Computed values

According to r²SCAN+rVV10, a Si atom (in C5H16NSi, which has no bond to the surface; bonded to N and 3 C) of reacted SiMe3(NMe2) (turned into C5H16NSi (with H from the slab, with no bond to the surface)) on α-quartz SiO2(10-10) with 7.6 vicinal silanols per nm² (coverage 0.76 per nm²) (remark: other products may be lower) has a bond length Si-N of 1.83 Å, a shortest bond length Si-C of 1.85 Å, a longest bond length Si-C of 1.86 Å and a height above the adsorbate-free surface's top heavy atom of 2.9 Å.
According to PBEsol at r²SCAN's lattice, silicon substituting for gallium next to a gallium vacancy (Si_Ga–V_Ga) in GaN (charge state 0, C1 symmetry) (remark: the ground state's spin is unsure) has a bond length Si-N (the shortest at the defect) of 1.703 Å.